diamond cubic Si (Fd-3m, No. 227), W_{Si} center, neutral charge state, spin moment 2 μB, defect density 1×10²⁰ cm⁻³, within the RTA at 300 K by r²SCAN + T-matrix and Boltzmann transport (remark: this method missed its lab check; leaves out scattering by the defect's spin or reorientation) → frequency up to which the spectral thermal conductivity integrates to 50% of κ_lat 3.2 THz, Λph at 50% cumulative κph 87 nm
crystalline SiO2 in the α-cristobalite form, (101) face, with 4.9 F atoms/nm², reaction Si* + F* + HCl(g) → SiCl* + HF(g) at a top Si atom (originally bonded to 3 O and 1 F), 1.63 nm^2 surface supercell by r²SCAN+rVV10 (remark: not checked against measurements) → ligand-uptake reaction energy 0.54 eV
aqueous cleavage of the Ge-S bond of Ge(OH)3-SGeH3 (a cluster model of sulfur-passivated germanium) by H3PO4, 1 M etchant, 3 more waters treated explicitly, associative channel by ωB97M-V/C-PCM//B3LYP-D4 (remark: this method missed its lab check) → Gibbs free energy of the reactant complex relative to the separated reactants at 25 °C 38.2 kJ mol⁻¹, G_rel of the Ge–O bond-forming, H-transfer transition state TS1 (25 °C, zero at separated reactants) 75.6 kJ mol⁻¹, ΔG(separated reactants → intermediate adduct) at 25 °C 20.8 kJ mol⁻¹, Gibbs free energy of TS2 (Ge–S bond cleavage with H transfer) relative to the separated reactants at 25 °C 84.3 kJ mol⁻¹, G_rel of the product complex (25 °C, reference: infinitely separated reactants) 30.1 kJ mol⁻¹
scission of surface-bound CH3N(C)CH2CH2N(CH)CH3 into surface-bound CH3N(C)CH2CH2NCH3 and CH on the Al/Ni termination of NiAl(110) by optB88-vdW//rev-vdW-DF2 (remark: not checked against measurements) → reaction energy for separately adsorbed reactants and products -0.10 eV
clean Cu(111), reaction [C2H5S]* + Ru(EtCp)2 → EtCp* + [C2H5S]Ru(EtCp) (Ru(EtCp)2 = bis(ethylcyclopentadienyl)ruthenium) at a full inhibitor layer of ethanethiol (bound by EtSH → C2H5S* + ½ H2; 6.1 per nm²), supercell area 1.48 nm², p_gas = 10 Pa by transition-state theory on r²SCAN+rVV10 (remark: not checked against measurements; a higher saddle may lie on the way; a surface atom is drawn up, over an unknown barrier; an inhibitor lifts off the surface, over an unknown barrier; from a constrained structure, not a true saddle; with estimated vibrations) → activation energy for reaction out of the adsorbed state from the Arrhenius equation at 250 °C 4.11 eV, log10 of the first-order pre-exponential factor for reaction of the adsorbed species in s⁻¹ at 250 °C 13.9, log10 k_fwd (k_fwd in s⁻¹, adsorbed reactant) at 250 °C -25.7, lg of the reactive collision probability at the surface at 250 °C -42.7
oxygen vacancy in a metal-insulator-metal structure with amorphous HfO2 and W(110) electrodes, in a-HfO2, 5.8 Å from the outermost atomic plane of the electrode at interface 1, coordinated by 4 Hf, 8.8×10¹³ cm⁻² by r²SCAN (remark: one site in one model; not checked against measurements) → E^f at EF of the metal electrode, vs. O2 molecules 6.02 eV, energy cost of moving oxygen from this site to an interstitial site deep in the electrode (negative when favourable) 6.20 eV, E(O moved to nearer interface) − E(O at this site) 1.52 eV
hexagonal La2O3 (P-3m1), Ge on La's site, charge +1, atom: O with 1 Ge at 1.78 Å and 3 La at 2.59 to 2.80 Å, 1.8 Å from the defect by r²SCAN ΔSCF (remark: such values missed their lab check) → oxygen 1s core-electron binding energy minus its value at the same site in the defect-free lattice 1.30 eV, O 1s core-level binding energy shift relative to the average over O sites in the perfect crystal 1.43 eV, O 1s BE shift due to initial-state effects, relative to the same lattice site in the pristine bulk 1.06 eV, final-state term of the O 1s CLS (referenced to the equivalent site in the defect-free bulk) 0.24 eV
the transition state for diffusion of N into the Si-terminated MnP-type RhSi(011) surface, axes b < a < c, 1.3 N atoms/nm², between its most stable site on the surface and that up to 2.15 Å deep by rev-vdW-DF2 → h_N above the clean-surface top atomic plane -0.95 Å, closest nitrogen–silicon contact distance 1.71 Å, closest nitrogen–rhodium contact distance 2.07 Å, QTAIM charge of N -1.89 e
H-terminated In0.5Ga0.5P(001)-(2×2), reaction In(CH3)3(g) + H* → In(CH3)2* + CH4(g) (exchange with a surface group; the molecule's C atom bonds to the surface group's H atom, and the rest of the molecule stays on the surface) at a surface P atom, each dimer carrying one hydrogen atom, supercell area 1.28 nm² by r²SCAN+rVV10 (remark: not checked against measurements; one random arrangement of the alloy) → Ea (relative to the adsorbed state) 0.81 eV, transition state energy with respect to the isolated reactants -0.23 eV, reverse barrier from the adsorbed products 1.31 eV, overall energy barrier including desorption (largest rise from any state to a later one) 0.81 eV
clean monoclinic HfO2(001) surface, surface Hf atom (bonded to 5 O, and to O of the adsorbate; 0.9 Å below the adsorbate-free surface's top heavy atom) beside intact adsorbed EtOH, adsorbed at an areal density of 0.95/nm² by PBEsol ΔSCF on r²SCAN+rVV10 geometries (remark: its lab check passed, but had no case like this; the surface is metastable, as it has a lower form; at best metastable, as a reacted form is lower; less sure for a transition metal in a compound) → ΔEB(Hf 4f7/2) relative to the substrate line 0.11 eV
the reaction Ru(cyclo[CCHCHCHCHCH])(chd)* → Ru(chd)* + cyclo[CCHCHCHCHCH]* on Ru(10-11), chd: 1,3-cyclohexadiene by harmonic transition-state theory on optB88-vdW//rev-vdW-DF2 (remark: the same calculation in rev-vdW-DF2 missed its lab check on barriers) → decadic logarithm of the forward rate coefficient in s⁻¹ at 200 °C 6.5, decadic logarithm of the forward rate coefficient in s⁻¹ at 300 °C 7.7, decadic logarithm of the forward rate coefficient in s⁻¹ at 400 °C 8.6, log10 of the reverse reaction rate per site in s⁻¹ at unit coverages and 300 °C 6.0
Sc5Pt9Si7 (P-6, No. 174), r2SCAN-relaxed structure by LAK → Sharvin conductance per unit area through the (0001) plane 0.147 ×10¹⁵ S/m², Sharvin conductance per unit area through the (10-10) plane 0.0869 ×10¹⁵ S/m², Sharvin conductance per unit area through the (11-20) plane 0.0873 ×10¹⁵ S/m², Sharvin conductance per unit area through the (10-11) plane 0.139 ×10¹⁵ S/m²
gas-phase reaction AlMe2(OCH2CF3) → AlMe2 + OCH2CF3 by ωB97M(2)//PBE0-D3(BJ) (remark: not checked against measurements) → BDE at 298 K 509.1 kJ mol⁻¹
ZrN (100) surface (Fm-3m, No. 225), Zr atom 0.17 Å beneath the outermost atom of a relaxed 1×1 slab, Zr–N-terminated on both sides, thickness 16.1 Å, interlayer spacing 2.29 Å at the cleavage plane by r²SCAN → vertical shift from the bulk lattice site (positive towards the vacuum) -0.12 Å, in-plane displacement from the bulk position 0.00 Å, Bader charge 2.00 e, closest Zr-N contact 2.152 Å
amorphous indium gallium zinc oxide with an atomic ratio of In:Ga:Zn = 1:3:2, Ga atom (bonded to 5 O; 3.14 Å from the defect) at interstitial H (charge +1; as a hydroxyl; nearest metals Zn at 2.4 Å, In at 2.5 Å, In at 2.8 Å, Ga at 2.9 Å and Zn at 2.9 Å) by r²SCAN (remark: such values missed their lab check; a learned potential made the glass; the sign means little, as η is near 1) → nuclear quadrupole coupling constant C_Q of ⁷¹Ga 19.4 MHz, asymmetry parameter of the nuclear quadrupole interaction 1
Si28B6P4O75 glass (a borophosphosilicate with Si, B and P in the atomic proportions 14:3:2), one Cl2 molecule, at one cell's bottleneck, in a ring of 7 Si, 3 B, 1 P and 11 O atoms, centred 1.73 Å from the nearest atom of the undisturbed glass, closest contact Cl to B 2.62 Å by transition-state theory on r²SCAN+rVV10 (remark: not checked against measurements; the glass is a bond-switching model; bonds of the glass change; uncertain by an order of magnitude or more; a real film may be far more permeable) → cell-specific log10 permeability (mol/(m s Pa), dilute gas, T = 200 °C) -33.2, cell-specific log10 permeability (mol/(m s Pa), dilute gas, T = 400 °C) -28.0, cell-specific log10 permeability (mol/(m s Pa), dilute gas, T = 900 °C) -22.6